Task: estimate the r2SCAN+D3(BJ) result for the R-niobium pentoxide(0 1 0) surface (C2/m) (3.8-Å-thick slab).
Answer: valence band maximum below the vacuum level 7.0 eV
In the lab, Nb2O5 (phase not stated) shows an ionisation energy of 7.79 eV.

Q: What does GGA-PBEsol give for InBiO2 (P63/mmc)?
A: The atomic volume is 17 Å³/atom.